NaLiB2O4 (I-4), P = 4.5 GPa
functional: PBE
ΔV/V: -2.829 %

Ir3Co7 (P3m1), at 10 GPa
functional: r²SCAN
ΔV/V: -3.536 %

Ag3Au3Sb2 (R3m), P = 16 GPa
functional: PBEsol
ΔV/V: -10.16 %

Ga2AlB3N6 (R3), P = 1.5 GPa
functional: rev-vdW-DF2
ΔV/V: -4.372 %

ζ′-Ag2Ga, P = 6 GPa
functional: PBEsol
ΔV/V: -4.731 %

Al4C2Ge (R3m), P = 3 GPa
functional: PBE
ΔV/V: -2.960 %

Sc2TaNbN4 (P3m1), P = 10 GPa
functional: PBE
ΔV/V: -3.490 %

lithium tantalate (R-3c), P = 4 GPa
functional: PBEsol
ΔV/V: -2.336 %

RuNiSi4 (R-3m), P = 2 GPa
functional: PBEsol
ΔV/V: -1.177 %

MgZnO2 (P-4m2), P = 10 GPa
functional: PBEsol
ΔV/V: -6.388 %

PbZn4Se5 (I4/mmm), P = 4 GPa
functional: PBEsol
ΔV/V: -5.043 %

GeGa2Te4 (R-3m), P = 3 GPa
functional: r²SCAN+D3(BJ)
ΔV/V: -7.812 %

Sr3HfTi2O9 (P4/mmm), P = 12 GPa
functional: PBE
ΔV/V: -6.170 %

Ni2SnBi (P-6m2), P = 16 GPa
functional: r²SCAN
ΔV/V: -10.28 %

Cd2SSe (P4/mmm), P = 2 GPa
functional: LDA
ΔV/V: -2.174 %

WMoO6 (P4mm), at 4.5 GPa
functional: PBE
ΔV/V: -3.517 %

MgSn3O4 (P4mm), P = 6 GPa
functional: PBE+D3(BJ)
ΔV/V: -13.09 %

SnGe5 (P3m1), P = 1.5 GPa
functional: PBE
ΔV/V: -2.587 %

Li16Sb2N8O (R-3), P = 9 GPa
functional: PBE
ΔV/V: -9.019 %

CuBiO2 (P4mm), P = 4 GPa
functional: PBEsol
ΔV/V: -5.300 %

Sn6O (P-31m), P = 4 GPa
functional: PBEsol
ΔV/V: -5.615 %

Al3PAsSb (P3m1), P = 4 GPa
functional: PBE
ΔV/V: -5.457 %

TaNb3N4 (R-3m), P = 1.5 GPa
functional: PBEsol
ΔV/V: -0.437 %

InGa2P3 (R3), at 1.5 GPa
functional: PBE
ΔV/V: -2.062 %